{"compound": "orthorhombic CaRh₃Si₂", "space_group": "No. 74", "system": "(101)-oriented surface", "method": "r²SCAN", "γ_surf [J/m²]": 1.75}
{"compound": "InGa2Te3", "space_group": "C2/m", "method": "HSE06", "calculated smallest direct gap [eV]": 1.63, "calculated electronic band gap Eg with SOC included [eV]": 1.55}
{"compound": "orthorhombic Y₂Cu₂Ge₃", "space_group": "No. 63", "method": "r²SCAN", "magnetization M [μB per atom]": 0.00}
{"compound": "rhombohedral MgZr(BO₃)₂", "space_group": "No. 148", "method": "HSE06", "calculated E_gap [eV]": 6.13}
{"compound": "orthorhombic LaRu₂B₂", "space_group": "No. 70", "system": "(111)-oriented surface", "method": "r²SCAN", "r2SCAN E_ads(CH₄, molecular) [eV]": -0.20}
{"compound": "Zr7Pd16Ga8Sb", "space_group": "Fm-3m", "method": "PBEsol", "theoretical density [g/cm3]": 9.64, "decomposition energy (negative if stable) [meV/atom]": 103, "density of states at the Fermi level [per eV per atom]": 0.66}
{"compound": "tetragonal ScMgAl₂", "space_group": "No. 123", "system": "(211)-oriented surface", "method": "r2SCAN+rVV10", "γ_surf [J/m²]": 1.57}
{"compound": "monoclinic Ag₂ZnIn₂S₅", "space_group": "No. 8", "method": "r²SCAN", "theoretical density [g/cm3]": 4.75, "decomposition energy (negative if stable) [meV/atom]": 21, "cohesive energy Ec [eV per atom]": 3.31}
{"compound": "trigonal LaAlSi₂", "space_group": "No. 164", "system": "(101̄1)-oriented surface", "method": "r²SCAN", "γ_surf [J/m²]": 0.86}
{"compound": "orthorhombic perovskite SrTcO₃", "space_group": "No. 62", "system": "neutral v_O, O-rich growth conditions", "method": "r²SCAN", "E_f [eV]": 4.76}
{"compound": "tetragonal LaInO", "space_group": "No. 129", "system": "neutral v_La, La-rich growth conditions", "method": "r²SCAN", "E_f [eV]": 5.11}
{"compound": "monoclinic NaZn₂O(BO₃)", "space_group": "No. 14", "method": "HSE06", "calculated smallest direct gap [eV]": 4.14}
{"compound": "tetragonal ZnAl₂S₄", "space_group": "No. 82", "lab value": "ZnAl2S4 (wurtzite, P63mc): density = 2.727 g/cm³ (calculated from lattice parameters)", "method": "r²SCAN", "theoretical density [g/cm3]": 2.82, "decomposition energy (negative if stable) [meV/atom]": -23, "cohesive energy Ec [eV per atom]": 4.12}
{"compound": "LiBaB3S6", "space_group": "Cc", "method": "HSE06", "calculated E_gap [eV]": 3.84}
{"compound": "tetragonal HoCr₄Al₈", "space_group": "No. 139", "method": "r²SCAN", "mean atomic volume [Å³ per atom]": 16.1}
{"compound": "In2AlP3", "space_group": "I-4m2", "system": "(101) surface", "method": "r2SCAN+rVV10", "remark": "may be polar", "γ_surf [J/m²]": 1.21}